rhombohedral MgAl2Se4(0001)/cubic AlAs(110) stack | r2SCAN+rVV10 with HSE06 band edges | ΔE_v (film relative to the substrate): 0.20 eV | ΔE_c (film relative to the substrate): 0.18 eV
cubic NbFeSb(110)/orthorhombic LaYO3(100) stack | r2SCAN+rVV10 with HSE06 band edges | ΔE_v (film relative to the substrate): 3.30 eV | ΔE_c (film relative to the substrate): -1.80 eV
P4/nmm AgLaOS(001) on P-4m2 Si3Ge(110) [diamond structure (100)] | r2SCAN+rVV10 with HSE06 band edges | ΔE_v (film relative to the substrate): -0.93 eV | ΔE_c (film relative to the substrate): 0.64 eV
tetragonal ZnSiAs2(100)/cubic GaP(100) stack, fit 2 | r2SCAN+rVV10 with dielectric-dependent hybrid r2SCAN band edges (remark: not checked against measurements) | ΔE_v (film relative to the substrate): 0.39 eV | ΔE_c (film relative to the substrate): -0.15 eV
tetragonal CuInSe2(103)/tetragonal CuInS2(103) stack, fit 3 | r2SCAN+rVV10 with HSE06 band edges (remark: not checked against measurements) | ΔE_v (film relative to the substrate): 0.23 eV | ΔE_c (film relative to the substrate): -0.22 eV [lab value: the interface of CuInS2 with CuInSe2: valence band offset = 0.87 eV (in size, core-level XPS)]
I4/mmm Sr4As2O(001) on I-42m Ag2ZnSnS4(001) | r2SCAN+rVV10 with HSE06 band edges | ΔE_v (film relative to the substrate): 1.12 eV | ΔE_c (film relative to the substrate): 1.54 eV
cubic YPtSb(100)/tetragonal MgTa2O6(100) stack | r2SCAN+rVV10 with HSE06 band edges | ΔE_v (film relative to the substrate): 4.22 eV | ΔE_c (film relative to the substrate): 0.42 eV
orthorhombic BaGeO3(001)/rhombohedral AlF3(0001) stack | r2SCAN+rVV10 with HSE06 band edges | ΔE_v (film relative to the substrate): 4.06 eV | ΔE_c (film relative to the substrate): -1.18 eV
cubic AlAs(110)/tetragonal AgInS2(110) stack | HSE06 (remark: not checked against measurements) | ΔE_v (film relative to the substrate): 0.56 eV | ΔE_c (film relative to the substrate): 1.08 eV
F-43m BeTe(100) on P-4m2 InGaAs2(001) [zincblende (100)], fit 4 | r2SCAN+rVV10 with HSE06 band edges (remark: not checked against measurements) | ΔE_v (film relative to the substrate): -0.20 eV | ΔE_c (film relative to the substrate): 1.63 eV
cubic BP(100)/cubic GaN(100) stack, fit 2 | r2SCAN+rVV10 with dielectric-dependent hybrid r2SCAN band edges | ΔE_v (film relative to the substrate): 2.30 eV
tetragonal AgGaTe2(101)/orthorhombic MgGeN2(010) stack | r2SCAN+rVV10 with HSE06 band edges | ΔE_v (film relative to the substrate): 1.91 eV | ΔE_c (film relative to the substrate): -1.20 eV
cubic Sc4C3(110)/cubic LiZnP(110) stack | r2SCAN+rVV10 with HSE06 band edges | ΔE_v (film relative to the substrate): 1.36 eV | ΔE_c (film relative to the substrate): 0.48 eV
P63mc GaN(10-10) on P-3m1 La2O2Se(01-11) | r2SCAN+rVV10 with HSE06 band edges | ΔE_v (film relative to the substrate): -0.80 eV | ΔE_c (film relative to the substrate): -0.86 eV
I-42d CuBSe2(103) on I-42d CuGaS2(103) | r2SCAN+rVV10 with dielectric-dependent hybrid r2SCAN band edges (remark: not checked against measurements) | ΔE_v (film relative to the substrate): 0.53 eV | ΔE_c (film relative to the substrate): 0.60 eV
hexagonal MoSe2(0001)/tetragonal LaCuOSe(100) stack | r2SCAN+rVV10 with HSE06 band edges | ΔE_v (film relative to the substrate): -0.68 eV | ΔE_c (film relative to the substrate): -1.90 eV
P4/nmm ThOSe(001) on Fm-3m BaO(100) | r2SCAN+rVV10 with HSE06 band edges | ΔE_v (film relative to the substrate): -0.54 eV | ΔE_c (film relative to the substrate): -2.45 eV
orthorhombic PbBr2(100)/tetragonal MgTa2O6(100) stack | r2SCAN+rVV10 with HSE06 band edges | ΔE_v (film relative to the substrate): 1.30 eV
monoclinic As2Se3(010)/cubic ScNiBi(110) stack | r2SCAN+rVV10 with HSE06 band edges | ΔE_v (film relative to the substrate): -1.17 eV | ΔE_c (film relative to the substrate): 0.59 eV
cubic Lu2O3(110)/cubic CdS(110) stack | r2SCAN+rVV10 with HSE06 band edges | ΔE_v (film relative to the substrate): -0.90 eV | ΔE_c (film relative to the substrate): 2.71 eV
rhombohedral YOF(0001)/tetragonal TeO2(110) stack | r2SCAN+rVV10 with HSE06 band edges | ΔE_v (film relative to the substrate): -0.61 eV | ΔE_c (film relative to the substrate): 1.92 eV
monoclinic ZnSiO3(100)/trigonal Mg4Ta2O9(0001) stack | r2SCAN+rVV10 with HSE06 band edges | ΔE_v (film relative to the substrate): 0.27 eV | ΔE_c (film relative to the substrate): -0.07 eV
P-4m2 Si3Ge(112) [diamond structure (110)] on P-4m2 HgCdTe2(100) [zincblende (110)] | r2SCAN+rVV10 with HSE06 band edges | ΔE_v (film relative to the substrate): 0.16 eV | ΔE_c (film relative to the substrate): 0.55 eV
I41/amd ScVO4(101) on P21/m HfSe3(001) | r2SCAN+rVV10 with HSE06 band edges | ΔE_v (film relative to the substrate): -1.68 eV | ΔE_c (film relative to the substrate): 1.63 eV
F-43m CuBr(110) on F-43m GaP(110) | r2SCAN+rVV10 (remark: not checked against measurements) | ΔE_v (film relative to the substrate): 0.56 eV | ΔE_c (film relative to the substrate): -0.35 eV
orthorhombic Ta3N5(110)/cubic ZnS(100) stack | r2SCAN+rVV10 with HSE06 band edges | ΔE_v (film relative to the substrate): -0.49 eV | ΔE_c (film relative to the substrate): -1.66 eV
tetragonal ZnSiAs2(100)/orthorhombic SrBi2Ta2O9(100) stack | r2SCAN+rVV10 with HSE06 band edges | ΔE_v (film relative to the substrate): 2.25 eV | ΔE_c (film relative to the substrate): 0.21 eV
tetragonal BaAu2O4(112)/cubic SrSe(100) stack | r2SCAN+rVV10 with HSE06 band edges | ΔE_v (film relative to the substrate): -0.74 eV | ΔE_c (film relative to the substrate): -0.67 eV
tetragonal ZnSiAs2(101)/tetragonal CuInS2(101) stack, fit 2 | r2SCAN+rVV10 (remark: this method missed its lab check) | ΔE_v (film relative to the substrate): 0.07 eV | ΔE_c (film relative to the substrate): 1.04 eV
monoclinic V2Se9(110)/tetragonal Hg2GeSe4(001) stack | r2SCAN+rVV10 with HSE06 band edges | ΔE_v (film relative to the substrate): -0.15 eV | ΔE_c (film relative to the substrate): 0.26 eV
rhombohedral B6P(01-12)/cubic ZnS(110) stack | r2SCAN+rVV10 with HSE06 band edges | ΔE_v (film relative to the substrate): 0.77 eV | ΔE_c (film relative to the substrate): 0.56 eV
I-42d ZnSnAs2(110) on F-43m CdS(110) | r2SCAN+rVV10 with dielectric-dependent hybrid r2SCAN band edges (remark: not checked against measurements) | ΔE_v (film relative to the substrate): 1.70 eV | ΔE_c (film relative to the substrate): -0.28 eV